First-principles data

orthorhombic nickel germanide (Pnma) / LDA / density of states within about 0.2 eV of the Fermi energy 0.297 states/eV per atom
tetragonal Co1 Ni1 Si6 V1 (I4mm) / r²SCAN / density of states within about 0.2 eV of the Fermi energy 0.295 states/eV per atom
orthorhombic B2 Co1 Fe3 (Fmm2), (1 1 0) slab, d<sub>slab</sub> = 7.0 Å / r²SCAN / density of states within about 0.2 eV of the Fermi energy 0.549 states/eV per atom / spin polarization P close to the Fermi level -36.05 % / largest on-site spin moment 2.733 Bohr magnetons
AgCu2Sn (P-6m2), (11-20) surface, 8.1 Å film / r²SCAN (remark: doubtful: the cells may differ in a second way, such as a distortion that only some of them made, so their differences needn't come from the stated change) / density of states within about 0.2 eV of the Fermi energy 0.255 states/eV per atom
NiIrSi2 (Pmn21), (100) surface, 6.9 Å film / vdW-DF-cx / density of states within about 0.2 eV of the Fermi energy 0.534 states/eV per atom
hexagonal close-packed iridium, (11-20) slab, d<sub>slab</sub> = 5.5 Å / PBE / density of states within about 0.2 eV of the Fermi energy 1.684 states/eV per atom
Th1 Tl3, thin (111)-oriented layer, slab thickness of about 11 Å / r2SCAN+SOC (remark: doubtful) / density of states within about 0.2 eV of the Fermi energy 0.392 states/eV per atom
monoclinic Hf2 S2 Se1 Te1 (Pm), two-dimensional (2D) nanosheet, 2 monolayers / LDA (remark: doubtful) / density of states within about 0.2 eV of the Fermi energy 0.124 states/eV per atom
monoclinic Se4 Sn1 V1 (P2/m), two-dimensional (2D) nanosheet, 2 monolayers / LDA / density of states within about 0.2 eV of the Fermi energy 0.494 states/eV per atom / spin polarization P close to the Fermi level 38.30 % / largest on-site spin moment 0.858 Bohr magnetons
TiAu2 (I4/mmm) / PBEsol / density of states within about 0.2 eV of the Fermi energy 0.607 states/eV per atom / average electron speed at the Fermi level 2.049 10⁵ m/s / spin polarization P close to the Fermi level 31.94 % / largest on-site spin moment 0.227 Bohr magnetons
rhombohedral Ag1 Au1 (R-3m), (11-20) slab, d<sub>slab</sub> = 5.8 Å / WC / density of states within about 0.2 eV of the Fermi energy 0.295 states/eV per atom
Ni1 Ru1 Si4, thin (101)-oriented layer, ~13 Å slab cut parallel to the {111} planes of the cubic parent structure / PBEsol / density of states within about 0.2 eV of the Fermi energy 0.327 states/eV per atom